Simulation summary

Crystal; Space group; System; Method; Remark; ZPL of the conduction-band-to-defect transition (initial charge state 0) [eV]; Relaxation energy for electron capture in charge state 0 [eV]; Mean phonon energy of the q → q − 1 electron-capture transition with q = 0 [meV]; Lower-bound Huang-Rhys factor for capture of an electron by the defect with charge 0; Classical electron capture barrier for charge state 0 [eV]; Vertical emission energy for radiative electron capture by the 0 state [eV]
monoclinic BiScS3; P21/m, no. 11; Bi(S), site 2e at 0.73 0.25 0.97; r²SCAN+rVV10 with HSE06 band edges; further charges may be stable; 0.97; 0.34; 27; 12.6; 0.30; 0.63